First-principles data

Task: estimate the HSE06+D3 result for C8H26Al2N4 in P-1 (-1% biaxial strain in the (001) plane).
Answer: longest distance from C to its first shell of neighbours 1.102 Å

Q: What does r2SCAN+D3(BJ) give for C₉H₅N in P1̄ (at 4 GPa)?
A: The longest distance from C to its first shell of neighbours is 1.403 Å and the change in volume is -18.32 %.

Task: estimate the r2SCAN+D3(BJ) result for C₂N₂O₆S₂ in C2/c (at 6 GPa).
Answer: longest distance from C to its first shell of neighbours 1.294 Å and change in volume -17.87 %

Q: What does r2SCAN+D3(BJ) give for C14H4S12 in P-1 (at 4 GPa)?
A: The longest distance from C to its first shell of neighbours is 1.352 Å and the change in volume is -15.61 %.

Task: estimate the r2SCAN+D3(BJ) result for C₃H₆N₂S in P2₁/c (at 1 GPa).
Answer: longest distance from C to its first shell of neighbours 1.343 Å

Q: What does r2SCAN+D3(BJ) give for CI₃F in Pnma (at 4.5 GPa)?
A: The longest distance from C to its first shell of neighbours is 1.358 Å and the change in volume is -20.05 %.

Task: estimate the r2SCAN+D3(BJ) result for C₁₀F₈ in P2₁/c (at 0.5 GPa).
Answer: longest distance from C to its first shell of neighbours 1.435 Å and change in volume -4.242 %

Task: estimate the r2SCAN+rVV10 result for C₁₀H₁₄O₄Pt in P1̄.
Answer: longest distance from C to its first shell of neighbours 1.497 Å

Task: estimate the HSE06+D3 result for C₁₀H₈I₂N₂Pt in C2/c (at 1 GPa).
Answer: longest distance from C to its first shell of neighbours 1.454 Å and change in volume -7.126 %

Task: estimate the r2SCAN+D3(BJ) result for C₁₆H₁₅ in P1̄ (at 1 GPa).
Answer: longest distance from C to its first shell of neighbours 1.497 Å and change in volume -6.745 %

Task: estimate the HSE result for SrCF in C2/m (-3% biaxial strain in the (001) plane).
Answer: longest distance from C to its first shell of neighbours 1.246 Å and strain normal to the (001) plane 2.744 %

Q: What does rVV10 give for C₁₀H₁₄N₄NiO₁₀ in P1̄?
A: The longest distance from C to its first shell of neighbours is 1.506 Å.